Computed values

We ran r2SCAN on TiHf3O8 in P-1 and found that its net magnetic moment is 0.00 μB/atom.